Computed values

* S on Se's site in free-standing monolayer WSSe (Janus 2H): HSE06 (remark: such sites, shapes and spins missed their lab check) spin magnetic moment per supercell, charge state 0 0.0 μ_B
* Si_C near the interface of SiO$_{2}$ with the polar (0001) and (000-1) faces of 4H-SiC, SiC side of interface 1 between Si-face 4H-SiC(0001) and SiO$_{2}$, depth 3.8 Å, site with bonds to 4 Si: HSE06 (remark: one site in one model) net magnetic moment (spin only) in charge state 0 0.00 μ_B, shortest interatomic distance from the Si atom to a bonded neighbor, Si, charge state 0 2.162 angstrom, Q(Si) from IAO analysis, charge state 0 -0.24 e
* near-interfacial H_i defect in an a-Al$_{2}$O$_{3}$/a-InGaZn$_{4}$O$_{7}$ stack, 1.5 Å inside a-Al$_{2}$O$_{3}$ from interface 2, coordinated by 1 O (q = +1) or 2 Al (q = -1): HSE06 (remark: one site in one model) net magnetic moment (spin only) in charge state 0 1 μ_B, Q(H) from IAO analysis, charge state 0 0.06 e, Hirshfeld spin on the main spin-bearing atom, H, q = 0 0.33 μ_B
* one Br atom on free-standing monolayer h-BN with a four-atom hole (one N and its three neighbours) whose 6 rim atoms are replaced by O, transition-state structure for through-plane transport: HSE06-D3(BJ) on r2SCAN+rVV10 geometries net spin moment 1 μ_B, computed occupied–unoccupied gap at the Brillouin-zone centre (68-atom periodic sheet) 2.02 eV
* an adatom of F on free-standing monolayer 1T-HfSe2: HSE06 (remark: a carrier spreads over the cell; such sites, shapes and spins missed their lab check) spin magnetic moment per supercell, charge state 0 1 μ_B, distance from F to the nearest Hf atom, charge state q = 0 1.92 angstrom, height of fluorine above the surface atomic plane of the 2D layer (charge state 0) 1.15 angstrom, Bader partial charge on the F atom, cell charge 0 -0.72 e
* oxygen vacancy with incorporated nitrogen near the interface between amorphous Al$_{2}$O$_{3}$ and the amorphous InGaZnO$_{4}$ beneath it, 2.0 Å from interface 1 on the amorphous Al$_{2}$O$_{3}$ side: HSE06 (remark: one site in one model) net magnetic moment (spin only) in charge state 0 1 μ_B, shortest bond distance from the N atom, to a neighbouring Al, charge state 0 1.879 angstrom, Q(N) from IAO analysis, charge state 0 -0.76 e, Hirshfeld spin on the main spin-bearing atom, N, q = 0 0.73 μ_B
* hydrogen-doped penta-PdSe$_{2}$ monolayer, hydrogen on the selenium site, free-standing: HSE06 (remark: such sites, shapes and spins missed their lab check) spin magnetic moment per supercell, charge state +1 0.0 μ_B, distance from H to the nearest Se atom, charge state q = +1 1.47 angstrom, Bader partial charge on the H atom, cell charge +1 -0.05 e, spin magnetic moment per supercell, charge state 0 1 μ_B, distance from H to the nearest Se atom, charge state q = 0 1.47 angstrom, height of hydrogen above the surface atomic plane of the 2D layer (charge state 0) 0.93 angstrom
* an O vacancy near the interface of amorphous HfO2 on amorphous InGa3Zn2O8, 1.0 Å into the amorphous HfO2 from interface 1, at a site bonded to 3 Hf: HSE06 (remark: one site in one model) net magnetic moment (spin only) in charge state +2 0.00 μ_B, shortest distance between Hf atoms on opposite sides of the vacancy, charge state +2 3.58 angstrom
* O vacancy with added 2 H near the interface of orthorhombic Hf0.5Zr0.5O2(100) on amorphous SiO2, 0.3 Å from interface 1, on the orthorhombic Hf$_{0.5}$Zr$_{0.5}$O$_{2}$ side: HSE06 (remark: one site in one model) net magnetic moment (spin only) in charge state +2 0.00 μ_B
* single He atom on freestanding graphene with one C monovacancy, at the physisorption minimum: RPBE-D3(0) on r2SCAN+rVV10 geometries net spin moment 1.96 μ_B
* bromine on the nitrogen site in freestanding monolayer h-BN: HSE06 (remark: such sites, shapes and spins missed their lab check) spin magnetic moment per supercell, charge state 0 0.0 μ_B, distance from Br to the nearest B atom, charge state q = 0 1.99 angstrom, Bader partial charge on the Br atom, cell charge 0 -0.63 e, spin magnetic moment per supercell, charge state -1 1 μ_B, distance from Br to the nearest B atom, charge state q = -1 2.06 angstrom, Bader partial charge on the Br atom, cell charge -1 -0.66 e
* O dangling bond (backed by one Si) with added H near the interface of SiO2 on Si(001) (model 3), 5.4 Å from interface 1 on the amorphous SiO$_{2}$ side: HSE06 (remark: one site in one model) net magnetic moment (spin only) in charge state 0 0.00 μ_B
* interstitial H near the interface of Si4O5N2 on Si(001), 1.9 Å into the amorphous Si4O5N2 from interface 2, bonded to 1 N at charge +1, bonded to 1 Si at charge -1: HSE06 (remark: one site in one model) net magnetic moment (spin only) in charge state 0 1 μ_B, shortest bond distance from the H atom, to a neighbouring Si, charge state 0 1.455 angstrom, Q(H) from IAO analysis, charge state 0 -0.13 e, Hirshfeld spin on the main spin-bearing atom, Si, q = 0 0.50 μ_B
* Ga-site Al with added H close to the a-SiO$_{2}$/a-InGaZnO$_{4}$ interface, 6.4 Å from interface 1 on the amorphous InGaZnO$_{4}$ side: HSE06 (remark: one site in one model) net magnetic moment (spin only) in charge state +1 0.00 μ_B
* V_O near the interfaces of a HfO$_{2}$/SiO$_{2}$ bilayer on Si(001), bottom Si(001)/a-SiO$_{2}$ interface #4, 2.2 Å into the a-SiO$_{2}$, site bonded to 2 Si: HSE06 (remark: one site in one model) net magnetic moment (spin only) in charge state +2 0.00 μ_B, shortest distance between Si atoms on opposite sides of the vacancy, charge state +2 3.93 angstrom
* oxygen vacancy (V_O) close to the interface between amorphous HfO$_{2}$ and amorphous InGaZn$_{4}$O$_{7}$, distance to interface 2 = 0.9 Å, in a-InGaZn$_{4}$O$_{7}$, nearest neighbors 1 × Hf, 1 × In, 2 × Zn: HSE06 (remark: one site in one model) net magnetic moment (spin only) in charge state 0 0.00 μ_B, closest Zn···In approach across the vacancy at charge state 0 2.67 angstrom
* an O vacancy with added 2 H near the interface of HfO2 on Si(001), 0.3 Å into the amorphous HfO2 from interface 1, the upper (001) face of Si against HfO2: HSE06 (remark: one site in one model) net magnetic moment (spin only) in charge state 0 0.00 μ_B
* C on Sb's site in free-standing monolayer antimonene (buckled honeycomb): HSE06 (remark: such sites, shapes and spins missed their lab check) spin magnetic moment per supercell, charge state +1 0.0 μ_B, distance from C to the nearest Sb atom, charge state q = +1 2.15 angstrom, Bader partial charge on the C atom, cell charge +1 -1.15 e, spin magnetic moment per supercell, charge state 0 1 μ_B, distance from C to the nearest Sb atom, charge state q = 0 2.17 angstrom, Bader partial charge on the C atom, cell charge 0 -1.19 e
* oxygen vacancy (V_O) close to the interface between amorphous HfO$_{2}$ and amorphous InGaZnO$_{4}$, distance to interface 1 = 2.4 Å, in a-InGaZnO$_{4}$, nearest neighbors 1 × Ga, 2 × In, 1 × Zn: HSE06 (remark: one site in one model) net magnetic moment (spin only) in charge state 0 0.00 μ_B, closest Zn···In approach across the vacancy at charge state 0 3.14 angstrom
* near-interfacial H_i defect in an a-Al$_{2}$O$_{3}$/a-InGa$_{3}$Zn$_{2}$O$_{8}$ stack, 5.5 Å inside a-InGa$_{3}$Zn$_{2}$O$_{8}$ from interface 2, coordinated by 1 O (q = +1) or 2 Ga (q = -1): HSE06 (remark: one site in one model) net magnetic moment (spin only) in charge state -1 0.00 μ_B, shortest bond distance from the H atom, to a neighbouring Ga, charge state -1 1.767 angstrom, Q(H) from IAO analysis, charge state -1 -0.22 e
* Hf_i near the m-HfO$_{2}$(001)/a-SiO$_{2}$ interface, 1.1 Å from interface 2 in a-SiO$_{2}$, bonded to 5 O for q = +4 and to 6 O for q = -2: HSE06 (remark: one site in one model; the defect moves or rebonds away from this site) net magnetic moment (spin only) in charge state 0 0.00 μ_B, shortest bond distance from the Hf atom, to a neighbouring O, charge state 0 1.978 angstrom, Q(Hf) from IAO analysis, charge state 0 1.61 e
* B substituting for S in free-standing monolayer 1T-HfS$_{2}$: HSE06 (remark: such sites, shapes and spins missed their lab check) spin magnetic moment per supercell, charge state +2 1 μ_B, distance from B to the nearest S atom, charge state q = +2 1.89 angstrom, Bader partial charge on the B atom, cell charge +2 0.07 e, spin magnetic moment per supercell, charge state +1 0.0 μ_B, distance from B to the nearest S atom, charge state q = +1 1.94 angstrom, Bader partial charge on the B atom, cell charge +1 -0.27 e
* V_Si near the interface of Si$_{0.5}$Ge$_{0.5}$ grown pseudomorphically on Si(001), Si side of interface 1, 3.4 Å in, site bound to 4 Si: HSE06 (remark: one site in one model; the defect moves or rebonds away from this site) net magnetic moment (spin only) in charge state -1 1 μ_B, shortest distance between Si atoms on opposite sides of the vacancy, charge state -1 2.43 angstrom, Hirshfeld spin on the main spin-bearing atom, Si, q = -1 0.41 μ_B
* Mo substituting for Zr in free-standing monolayer 1T-ZrSe$_{2}$: HSE06 (remark: such sites, shapes and spins missed their lab check) spin magnetic moment per supercell, charge state 0 2 μ_B, distance from Mo to the nearest Se atom, charge state q = 0 2.58 angstrom, Bader partial charge on the Mo atom, cell charge 0 1.35 e, spin magnetic moment per supercell, charge state -1 3 μ_B, distance from Mo to the nearest Se atom, charge state q = -1 2.66 angstrom, Bader partial charge on the Mo atom, cell charge -1 1.20 e